First-principles data

PBEsol predicts that delafossite AgAlO2 (R-3m) (-3.6% uniaxial strain along [0001], other dimensions held) has an E_strain of 24.71 meV per atom and a tension-positive uniaxial stress of -20.54 GPa.
PBE gives orthorhombic Sc6InN7 (Immm, #71) a computed minimum vertical band gap of 0.507 eV.
EAM (force field) predicts that tetragonal Pt2NiCu9 (P4/mmm, #123) (shear strain of +3.6% between the [001] and [100] directions) has an E_strain of 4.170 meV per atom and a shear stress σ_s of 3.177 GPa.
vdW-DF2 gives orthorhombic MnCoPtNi (Pmmm, #47) (+1.5% biaxial strain parallel to (001)) a magnetic moment of 1.59 Bohr magnetons per atom.
Experimentally, PbZrO3 (Pbam) has an electronic permittivity of 4.8 and a refractive index of 2.18 (at 589 nm, middle principal value). PBEsol gives tetragonal PbZrO3 (P4mm, #99) a lowest q = 0 optical phonon frequency ν_opt (minus sign if imaginary) of -57.04 cm^-1, a mean clamped-ion dielectric constant of 6.200, a n_∞ (orientational average) of 2.490 and a birefringence (n_e − n_o) of -0.073.
rigid-ion Morse (force field) predicts that rhombohedral ZnSiO3 (R3c, #161) (remark: without LO-TO splitting) has a maximum zone-center phonon frequency (no LO-TO splitting) of 936 cm^-1.
PBEsol gives monoclinic ordered Ga0.875Al0.125P0.375As0.625 (Cm, #8) (+1.6% biaxial strain parallel to (001)) an a-axis length of 13.30 Å, a b of 4.009 Å, a unit-cell edge length c of 13.53 Å, a theoretical density of 4.606 g/cm³, an average nearest-neighbor distance ⟨d_NN⟩ of 2.408 Å and a shortest As–neighbor distance in the first coordination shell of 2.431 Å.
PET-OMAD-S (machine-learned potential) predicts that orthorhombic ZrGe2SiO8 (Cmm2, #35) has an atomic volume of 9.8 Å³ per atom.